Calculated properties

ωB97M-V//r2SCAN+rVV10 predicts that the reaction Al* + 3 F* + pyridine(g) → Al vacancy + AlF3(py)(g) (py = pyridine) at a top Al atom (originally bonded to 6 F) on α-AlF3(01-12) at its sixfold site (1.92 nm² cell) (remark: not checked against measurements) has an overall ΔE per removed atom of 3.59 eV.